When NbW₉ [P2/m] (partner: Cu(111)) is calculated with r²SCAN+rVV10, the work of adhesion to Cu(111) (r2SCAN+rVV10) is 3.90 J m⁻².
When Ta₃CN₂ [P6̄2m] (partner: Cu(111), face: (0 0 1)) is calculated with r²SCAN+rVV10, the work of adhesion to Cu(111) (r2SCAN+rVV10) is 4.61 J m⁻² and the wetting ratio with the copper (111) surface calculated using r2SCAN with the rVV10 van der Waals correction is 1.24.
When Hf₂PtBe₃ [P6₃/mmc] (partner: Cu(111)) is calculated with r²SCAN+rVV10, the work of adhesion to Cu(111) (r2SCAN+rVV10) is 4.22 J m⁻² and the wetting ratio with the copper (111) surface calculated using r2SCAN with the rVV10 van der Waals correction is 1.13.
When Ta₈CoSi₃ [Cmme] (partner: Cu(111)) is calculated with r²SCAN+rVV10, the work of adhesion to Cu(111) (r2SCAN+rVV10) is 4.49 J m⁻² and the wetting ratio with the copper (111) surface calculated using r2SCAN with the rVV10 van der Waals correction is 1.21.
We ran r²SCAN+rVV10 on TaPtBe [Pnma] (partner: Cu(111)) and found that its work of adhesion to Cu(111) (r2SCAN+rVV10) is 3.86 J m⁻².
We ran r²SCAN+rVV10 on Zr₂Ta₂GaB₆ [R3̄m] and found that its work of adhesion to Cu(111) (r2SCAN+rVV10) is 4.53 J m⁻².
We ran r²SCAN+rVV10 on Ta₄CN [P3̄m1] (partner: Cu(111)) and found that its work of adhesion to Cu(111) (r2SCAN+rVV10) is 4.51 J m⁻².
When TaPt₂Be [P4/mmm] (partner: Cu(111)) is calculated with r²SCAN+rVV10, the work of adhesion to Cu(111) (r2SCAN+rVV10) is 3.61 J m⁻² and the wetting ratio with the copper (111) surface calculated using r2SCAN with the rVV10 van der Waals correction is 0.97.
We ran r²SCAN+rVV10 on Co3Si5Sb [P-3m1] (partner: Cu(111)) and found that its work of adhesion to Cu(111) (r2SCAN+rVV10) is 1.84 J m⁻², its wetting ratio with the copper (111) surface calculated using r2SCAN with the rVV10 van der Waals correction is 0.49 and its Cu(111) interface energy σ_int from r2SCAN+rVV10 is 0.34 J m⁻².
We ran r²SCAN+rVV10 on Ti₃Si₂ [P4/mbm] (partner: Cu(111)) and found that its work of adhesion to Cu(111) (r2SCAN+rVV10) is 3.31 J m⁻², its wetting ratio with the copper (111) surface calculated using r2SCAN with the rVV10 van der Waals correction is 0.89 and its Cu(111) interface energy σ_int from r2SCAN+rVV10 is 0.94 J m⁻².